Calculated properties

## the reaction AlBrI3* → AlBrI2* + I* on Al-terminated Al3Ti(110)
optB88-vdW//rev-vdW-DF2 results
remark: this method puts whole depositions too far uphill
reaction energy with each species adsorbed separately: -0.87 eV

## the gas-phase oxidative addition WCp2 + SiH4 → WH(SiH3)Cp2
PBE0-D3(BJ)//ωB97X-D3(BJ) results
remark: the same calculation in ωB97M-V missed its lab check on activation energies; spin-contaminated; strong spin-orbit coupling is left out
activation enthalpy at 298 K relative to the separated reactants on the singlet surface: 22.6 kJ/mol

## pristine W(110), surface W atom (bonded to H and 10 W; level with the adsorbate-free surface's top heavy atom; one of 3 alike) beside reacted Zr(NMe2)4 (split into C8H23N4Zr (on W) and H (on W)), adsorbed at an areal density of 0.88/nm²
r²SCAN ΔSCF on r²SCAN+rVV10 geometries results
remark: its lab check passed, but had no case like this; other products may be lower
binding energy E$_b$ of the tungsten 4f7/2 level with respect to the Fermi energy after calibration to one experimental line: 31.15 eV
W 4f7/2 relative binding energy (substrate line set to zero): -0.24 eV
initial-state contribution to the W 4f7/2 core-level shift relative to the substrate peak: -0.06 eV
W 4f7/2 core-level shift from the substrate line (final-state part only): -0.18 eV

## a-SiO$_2$ with a surface OH coverage of 4.1 per nm², MoOF4 adsorbed on a full inhibitor layer of (dimethylamino)trimethylsilane (bound by SiMe3(NMe2) + H* → SiC3H9* + C2H7N; 2.8 per nm²), cell footprint 1.45 nm²
HSE06-D3(BJ)//r²SCAN+rVV10 results
remark: not checked against measurements; one patch of a glass that a learned potential made; the slab has a lower form
energy change on adsorption of the intact molecule (negative if bound): -0.54 eV

## gaseous RuMe3, name: trimethylruthenium
ωB97X-D3(BJ) results
centre-to-ligand Ru–C distance: 1.993 Å
angle between two Ru–C bonds: 108 deg

## the reaction CCHCHCHC* → CCHCHCC* + H* on Al/Sc-terminated Al3Sc(111)
r²SCAN+rVV10//rev-vdW-DF2 results
remark: the same calculation in rev-vdW-DF2 missed its lab check; a much lower path may exist
activation energy (E$_a$) relative to the adsorbed reactant state: 1.20 eV

## gas-phase reaction BH2(NMe2) → BH2 + NMe2
ωB97M(2)//PBE0-D3(BJ) results
remark: not checked against measurements
bond-breaking enthalpy at 298 K: 561.6 kJ/mol

## Si(100)-(2×1), with one OH and one H on each dimer, and every OH on the same side of the row, S atom (in F4S, which has no bond to the surface; bonded to 4 F) of reacted SF6 (split into F4S (with no bond to the surface) and 2 × F (on Si)), coverage 0.85 per nm²
HSE06 ΔSCF on r²SCAN+rVV10 geometries results
remark: not checked against measurements; other products may be lower; less sure, as electrons probably drifted into a level that the hole pulls down; a charge-transfer final state, so the main line may lie higher
ΔE$_B$(S 2p3/2) relative to S bound to 6 F in SF$_6$(g): -6.07 eV

## 2×1 reconstruction of Ge(100) saturated with one H per dimer atom, compared against amorphous SiO$_2$ carrying 4.1 OH per nm², initial uptake of BCl3 with no inhibitor, precursor partial pressure 10 Pa
transition-state theory on r²SCAN+rVV10 (no better than guessing on published processes) results
remark: this method missed its lab check on sticking probabilities; first steps on ideal surfaces, not a film's selectivity; one patch of a glass that a learned potential made; the limits are for a further step that takes 1 s or no time; the slab has a lower form; this approach missed its lab check on selectivity
log10 relative uptake rate (H-terminated Ge vs. SiO$_2$, 400 °C, lower limit): -11.6
log10 relative uptake rate (H-terminated Ge vs. SiO$_2$, 500 °C, lower limit): -10.1
log10 relative uptake rate (H-terminated Ge vs. SiO$_2$, 600 °C, lower limit): -8.9
upper limit of the log10 uptake rate ratio, H-terminated Ge vs. SiO$_2$, at 400 °C: -5.4
upper limit of the log10 uptake rate ratio, H-terminated Ge vs. SiO$_2$, at 500 °C: -4.7
upper limit of the log10 uptake rate ratio, H-terminated Ge vs. SiO$_2$, at 600 °C: -4.1

## gaseous pyridine
ωB97X-D3(BJ) results
bond length r(C-H): 1.085 Å
distance between bonded carbon atoms: 1.389 Å
bond length r(C-N): 1.332 Å

## amorphous oxide of In and Ga in the atomic ratio 3:1, In atom (bonded to 6 O; 2.74 Å from the defect) at interstitial H (charge +1; as a hydroxyl; nearest metals Ga at 2.5 Å, In at 2.7 Å, Ga at 2.9 Å, Ga at 3.2 Å and In at 3.2 Å)
r²SCAN results
remark: such values missed their lab check, which had only other elements; a learned potential made the glass
nuclear quadrupole interaction constant C_Q(¹¹⁵In): -171 MHz
asymmetry η$_Q$ of the quadrupole coupling tensor: 0.54

## the aqueous conversion of [Ni(HO2)3(H2O)3]⁻ (octahedral, triplet, ligand bound by 3 O, protonated at O ×3) to [Ni(HO2)2(H2O2)(OH)(H2O)2]⁻ (octahedral, triplet, ligand bound by 2 O and 1 OH, protonated at O ×3 and coordinated O), balanced by liquid water; ligand, in any protonation state: peroxide
LC-ωPBE-D3(BJ)/SMD//B3LYP-D4 with no outer waters results
remark: not checked against measurements
standard free energy change ΔG° at 25 °C: 1.6 kJ/mol

## bare Ru(0001) surface, reaction RuCpEt(CO)2 → Ru(C5H5)Et(CO)* + CO* (RuCpEt(CO)2 = dicarbonyl(cyclopentadienyl)(ethyl)ruthenium) at a full inhibitor layer of acetylacetone (enol) (bound by Hacac → C5H7O2* + ½ H2; 2.5 per nm²), less one molecule per cell,, cell footprint 1.57 nm²
r²SCAN+rVV10 results
net Bader charge of the reacting C atom at the TS: 0.36 e

## amorphous multicomponent oxide with In, Ga and Zn cations in a mole ratio of 1:2:1, O atom (neighbours Ga at 1.85 Å (which has 4 O), Ga at 1.96 Å (4 O), In at 2.11 Å (6 O); 3.69 Å from the defect) at interstitial H (charge -1; as H on metal; nearest metals Zn at 1.6 Å, Ga at 1.8 Å, In at 3.1 Å, Ga at 3.2 Å and Ga at 3.2 Å)
HSE06 ΔSCF on r²SCAN geometries results
remark: not checked against measurements; a learned potential made the glass; usually not the lowest form at this charge; without the cell's charged background, about 0.2 eV higher per unit of positive charge
O 1s core-level shift (CLS) from the mean O binding energy in the pristine film: -0.74 eV

## a-Al$_2$O$_3$ with a surface OH coverage of 7.2 per nm², reaction O-H* + AlMe2(OiPr) → O-AlMe(OiPr)* + CH4 (AlMe2(OiPr) = isopropoxodimethylaluminium) at a full inhibitor layer of acetylacetone (enol) (bound by Hacac + OH* → C5H7O2* + H2O; 3.6 per nm²), 1.11 nm² periodic slab, gas held at 10 Pa
transition-state theory on HSE06-D3(BJ)//r²SCAN+rVV10 results
remark: not checked against measurements; one patch of a glass that a learned potential made; the slab has a lower form; with estimated vibrations
Arrhenius activation energy for reaction from the adsorbed state (250 °C): 1.71 eV
log10[k(250 °C)/s⁻¹] for the adsorbed precursor state reacting: -3.4
log10 k$_r$ (reverse reaction, k$_r$ in s⁻¹) at 250 °C: -5.2
log10 of the reactive uptake coefficient at 250 °C: -10.1

## wurtzite ZnO [#186], As on the Zn site, charge +2, spin 1/2, about C3v symmetry, nucleus: Zn with 4 O at 1.93 to 2.09 Å, 3.33 Å from the atom with the most spin, mean of 6 alike
HSE06 results
remark: this charge is never the stable one
zinc-67 nuclear quadrupole coupling constant (NQCC): 23.8 MHz
asymmetry of the EFG tensor: 0.19
integrated spin magnetization in the atom's Voronoi volume: 0.008 electrons
local s-channel spin population (PAW-sphere projection): 0.002 electrons
p contribution to the site's PAW-sphere spin magnetisation: 0.002 electrons
integrated d spin density inside the atomic PAW sphere: 0.002 electrons